Simulation summary

gas-phase dissociation SiF2(OSiMe3) → SiF2 + OSiMe3 | ωB97M-V//ωB97X-D3(BJ) (remark: not checked against measurements) | bond dissociation energy at 0 K 3.49 eV